Computed values

formula, space group, case, theory, vacuum work function [eV], lab value
(010)-oriented TiTaSi2 surface, "Immm, orthorhombic", film 9.1 angstroms in thickness, DFT-PBE, 3.88, -
GaSb, I-4m2, "(100) surface, 11.1 Å film", RPBE+D3, 4.18, "GaSb (F-43m): work function = 4 eV (single crystal, (100) face, p-type)"